r2SCAN run on Cs4H4S3Se (Cm) finished: E_f = -0.91 eV atom⁻¹
r²SCAN+rVV10 run on L12 Fe3Pt (Pm-3m) finished: E_f = -0.15 eV atom⁻¹
r2SCAN run on Al3NPSb (P3m1) finished: E_f = -0.35 eV atom⁻¹
PBEsol run on C2NbTa (Pmmn) finished: E_f = -0.66 eV atom⁻¹
r²SCAN+SOC run on HfCl4 (I41/amd) finished: E_f = -1.98 eV atom⁻¹; vs measured: HfCl4 (P2/c): formation enthalpy -2.0525 eV/atom (298 K, chlorination calorimetry)
r²SCAN+SOC run on C2N4NbTa4Zr (Cm) finished: E_f = -1.04 eV atom⁻¹
BLYP run on Rh10SnPb (C2/m) finished: E_f = 0.04 eV atom⁻¹
SevenNet-l3i5+D3(BJ) (machine-learned potential) run on C2BrNO (P-1) finished: E_f = -0.04 eV atom⁻¹
PBEsol run on S3SeZn4 (P3m1) finished: E_f = -0.77 eV atom⁻¹
HSE06 run on AlAsBiP (Cc) finished: E_f = -0.16 eV atom⁻¹
LAK run on CdCl4K2 (C2/m) (remark: doubtful: it includes the strain energy of another functional's geometry) finished: E_f = -1.98 eV atom⁻¹
optB86b-vdW run on SSe3Sr4 (R-3m) (remark: doubtful: it includes the strain energy of another functional's geometry) finished: E_f = -2.20 eV atom⁻¹